Computed values

As1 P3 Si2 Sr2 [C2, no. 5]
functional: HLE16
remark: doubtful
average electron effective mass: 0.54 m₀

MgGeN2 [I-42d]
functional: SG4
average electron effective mass: 0.23 m₀

Ge1 Pt1 Zr1 [F-43m, no. 216]
functional: r2SCAN-L
average electron effective mass: 1.14 m₀

Si5 Sn1 [P3m1, no. 156]
functional: r2SCAN
remark: doubtful: the gap is so narrow that the bands may be inverted
average electron effective mass: 0.28 m₀

As2 B2 Ga1 Sb1 [P3m1, no. 156]
functional: LDA
remark: doubtful
average electron effective mass: 0.33 m₀

Ba1 Cd2 O3 [P-3m1, no. 164]
functional: PBEsol
average electron effective mass: 0.23 m₀

Cd1 Mg2 Pb1 S1 Se2 Te1 [P1, no. 1]
functional: r2SCAN
average electron effective mass: 0.33 m₀

As2 Cs1 Li4 Rb1 [Pmm2, no. 25]
functional: MVS
average electron effective mass: 0.32 m₀

Hg2 S4 Si1 [I-4, no. 82]
functional: PBEsol
average electron effective mass: 0.20 m₀

GaAl2B2N5 [Imm2]
functional: LDA
average electron effective mass: 0.42 m₀

Bi2 O6 Se1 [Ccce, no. 68]
functional: PBEsol
average electron effective mass: 0.47 m₀

In1 Rb1 S2 [I4/mcm, no. 140]
functional: PBEsol
average electron effective mass: 0.27 m₀

ordered In0.6Al0.4P [R3m, no. 160]
functional: PBEsol
remark: doubtful
average electron effective mass: 0.37 m₀

MgSnAsSb [R3m]
functional: HSE06
average electron effective mass: 0.06 m₀

Cu2 K2 S1 Se1 [Amm2, no. 38]
functional: PBEsol
average electron effective mass: 0.34 m₀

Mg3BN3 [P4/mmm]
functional: MS-PBEl
average electron effective mass: 0.27 m₀

Cs3 F1 H2 [P-3m1, no. 164]
functional: r2SCAN+D3(BJ)+SOC
remark: doubtful
average electron effective mass: 0.58 m₀

Rb4AuBr3 [Cmmm]
functional: r2SCAN
remark: doubtful
average electron effective mass: 0.85 m₀

Bi2 K1 Nb1 O6 [C2/m, no. 12]
functional: MGGAC
average electron effective mass: 1.92 m₀

K2 O8 S1 Se1 [P1, no. 1]
functional: PBEsol
remark: doubtful
average electron effective mass: 2.33 m₀

Mg2CdZn2O5 [I-4m2]
functional: r2SCAN+D3(BJ)
average electron effective mass: 0.27 m₀

Cd2 Na4 S2 Se1 Te1 [Cm, no. 8]
functional: TASK
average electron effective mass: 0.22 m₀

Cl6 Cs2 Po1 [Fm-3m, no. 225]
functional: PBEsol
average electron effective mass: 0.63 m₀

Br4 Rb2 Te1 [I4/mmm, no. 139]
functional: HLE17
average electron effective mass: 1.11 m₀